- Pd$_4$P (0 0 1) surface (space group I4$_1$/a, #88), 11.1 Å thick: DFT-r2SCAN near-Fermi-level density of states (DOS, window half-width ≈ 0.2 eV) 0.439 states/eV per atom
- MgAg$_2$Cu (1 0 0) surface (space group I$\bar{4}$m2, #119), 7.9 Å thick: DFT-HSE06 near-Fermi-level density of states (DOS, window half-width ≈ 0.2 eV) 0.267 states/eV per atom
- Zr$_2$ZnC, (001)-oriented film, around 9 Å in thickness, indices relative to the ordered structure's axes, outermost Zn exchanged for Li: DFT-r2SCAN near-Fermi-level density of states (DOS, window half-width ≈ 0.2 eV) 0.782 states/eV per atom
- RuRh$_2$Co$_2$Al$_5$ (0 1 0) surface (space group Cm, #8), 6.2 Å thick: DFT-r2SCAN near-Fermi-level density of states (DOS, window half-width ≈ 0.2 eV) 0.599 states/eV per atom
- Hf3Zn2 (space group P4/mmm), (101) surface, 9.5 Å film: DFT-r2SCAN near-Fermi-level density of states (DOS, window half-width ≈ 0.2 eV) 0.791 states/eV per atom
- SrPd$_2$Al (10$\bar{1}$0) surface (space group P6$_3$/mmc, #194), 7.5 Å thick: GAM near-Fermi-level density of states (DOS, window half-width ≈ 0.2 eV) 0.451 states/eV per atom
- NbMo$_4$SSe$_9$ (space group Cm, #8), 2D sheet, thickness 1 layer: HSE12s near-Fermi-level density of states (DOS, window half-width ≈ 0.2 eV) 0.360 states/eV per atom
- NiCu$_2$Al$_2$, (010)-oriented film, thickness ≈ 7 Å, indexed as {001} in the underlying tetragonal cell: SG4 (remark: doubtful) near-Fermi-level density of states (DOS, window half-width ≈ 0.2 eV) 0.360 states/eV per atom
- TiIr$_2$Ga (space group I4/mmm, #139): WC near-Fermi-level density of states (DOS, window half-width ≈ 0.2 eV) 0.254 states/eV per atom, avg. Fermi velocity v$_F$ 7.248 10⁵ m/s
- La3AuAl3Si2 (space group P-62m), (10-10) surface, 18.7 Å film: r2SCAN+SOC near-Fermi-level density of states (DOS, window half-width ≈ 0.2 eV) 0.453 states/eV per atom
- TaIrRh (10$\bar{1}$0) surface (space group P6$_3$/mmc, #194), 15.2 Å thick: vdW-DF2 near-Fermi-level density of states (DOS, window half-width ≈ 0.2 eV) 0.730 states/eV per atom
- Mo$_2$CoNiSi$_2$ (11$\bar{2}$0) surface (space group R3m, #160), 5.8 Å thick: DFT-HSE06 near-Fermi-level density of states (DOS, window half-width ≈ 0.2 eV) 0.463 states/eV per atom
- MgRuNiGa (1 1 0) surface (space group F$\bar{4}$3m, #216), 10.5 Å thick: optB86b-vdW (remark: doubtful) near-Fermi-level density of states (DOS, window half-width ≈ 0.2 eV) 0.672 states/eV per atom
- In$_5$PAs$_4$ (1 0 0) surface (space group I4/mmm, #139), 7.9 Å thick: DFT (LDA) (remark: doubtful) near-Fermi-level density of states (DOS, window half-width ≈ 0.2 eV) 0.515 states/eV per atom
- Sr$_6$MgAg (1 0 0) surface (space group I4/mmm, #139), 8.6 Å thick: DFT-r2SCAN near-Fermi-level density of states (DOS, window half-width ≈ 0.2 eV) 1.191 states/eV per atom
- Mg$_2$HfZn$_3$ (space group P4/mmm, #123): mBEEF near-Fermi-level density of states (DOS, window half-width ≈ 0.2 eV) 0.367 states/eV per atom
- Zr4N5 (space group I4/m), (100) surface, 14.4 Å film: DFT-PBEsol near-Fermi-level density of states (DOS, window half-width ≈ 0.2 eV) 0.172 states/eV per atom
- La$_3$AuGa$_2$ (space group P4/mmm, #123): DFT-r2SCAN near-Fermi-level density of states (DOS, window half-width ≈ 0.2 eV) 0.809 states/eV per atom
- L12 AgCu3 (space group Pm-3m): DFT-PBEsol near-Fermi-level density of states (DOS, window half-width ≈ 0.2 eV) 0.308 states/eV per atom
- La$_6$PtSe$_5$ (0 1 0) surface (space group C2/m, #12), 12.8 Å thick: DFT-PBEsol near-Fermi-level density of states (DOS, window half-width ≈ 0.2 eV) 0.747 states/eV per atom
- MgCu6Zn6 (space group P6/mmm), (10-11) surface, 3.8 Å film: DFT-r2SCAN near-Fermi-level density of states (DOS, window half-width ≈ 0.2 eV) 0.328 states/eV per atom
- SrNi4Sn2 (space group I4/mcm), (101) surface, 8.2 Å film: DFT-HSE06 near-Fermi-level density of states (DOS, window half-width ≈ 0.2 eV) 0.406 states/eV per atom
- Sc$_3$Pd$_2$ (1 0 0) surface (space group P4/mbm, #127), 10.9 Å thick: MS1 near-Fermi-level density of states (DOS, window half-width ≈ 0.2 eV) 0.980 states/eV per atom
- NbTi$_2$SiC$_4$ (11$\bar{2}$0) surface (space group P3m1, #156), 8.1 Å thick: DFT-HSE06 near-Fermi-level density of states (DOS, window half-width ≈ 0.2 eV) 0.200 states/eV per atom